DFT results

Calculations on Nb substituting for V in VSiSb (P4/nmm) (1 in 8) with optB86b-vdW (remark: doubtful: it includes the strain energy of another functional's geometry) yield a substitution energy of -0.27 eV.
Calculations on the AuCu5Sn6(11-20) surface (P-31m) (7.2 Å film) with BLYP yield a work function of 3.76 eV.
Calculations on AgBS2 (R3c) with PBEsol yield a shear modulus (Hill average) of 8.95 GPa, a Young's modulus (Hill average) of 24.63 GPa, an elastic constant C11 of 72.77 GPa and an elastic constant C12 of 40.44 GPa.
Calculations on a germanium-for-lead substitution (Ge_Pb) (site 4 of 4) in Pb4S3Se2Sn (Imm2) (1 in 12) with HSE06 (remark: doubtful: the cells may differ in a second way, such as a distortion that only some of them made, so their differences needn't come from the stated change) yield a computed widest gap near the Fermi level of 0.641 eV and a computed gap between filled and empty levels of 0.641 eV.
With r2SCAN, we obtain for a lithium-for-cadmium substitution (Li_Cd) in ordered Mg0.5Cd0.25Hg0.25Se (P3m1) (1 in 4) a lattice constant a of 4.255 Å, a lattice constant c of 13.95 Å, a mean distance from the doped site to its 4 nearest neighbours of 2.527 Å and a change in volume per atom of -1.465 %.
With rev-vdW-DF2, we obtain for an ultrathin sheet of MoReS4 (C2/m) (1 layer) a cleavage energy of 0.36 J/m².
With r2SCAN, we obtain for the MgPb3S2Se2(10-10) surface (R-3m) (4.7 Å film) a surface energy of 0.23 J/m².
With PBEsol, we obtain for the HfNiSi3(100) surface (Cmmm) (7.7 Å film) a surface energy of 1.60 J/m².